{"compound": "HfCu2Zn", "space_group": "Fm-3m", "method": "PET-OMAD-S (machine-learned potential)", "longitudinal wave velocity of the polycrystalline aggregate [km s⁻¹]": 4.076, "polycrystalline transverse sound velocity [km s⁻¹]": 1.818, "Debye temperature Θ_D from the average sound velocity [K]": 252.8}